Simulation summary

Within PBEsol, Fe migration by the vacancy mechanism in zinc-blende InP (F-43m) (path: the lowest for long-range travel, on In's site, paired with a vacancy of In, charge -3) (remark: a rival form or path lies close; the same calculation in r2SCAN missed its lab check) is found to have a lowest principal value of the saddle's elastic dipole less the ground state's orientation average (positive if it expands the crystal) of -1.2 eV, a middle principal value of the saddle's elastic dipole less the ground state's orientation average (positive if it expands the crystal) of 0.0 eV and a highest principal value of the saddle's elastic dipole less the ground state's orientation average (positive if it expands the crystal) of 4.3 eV.